| Crystal | Theory | Remark | Hopping barrier along the easiest diffusion direction [eV] |
|---|---|---|---|
| isolated Re adatom on F-passivated Si(111) with one F per top-layer Si atom | HSE06//r²SCAN+rVV10 | the same calculation in r2SCAN+rVV10 missed its lab check on barriers; the adatom is metastable, as it's lower once it enters or rearranges the surface; it may sink or react before it hops; an idealized termination | 1.964 |
| one Ta atom adsorbed on the Ru(0001) slab with an applied equibiaxial tensile strain of 1.5% | PBEsol | not checked against measurements | 0.526 |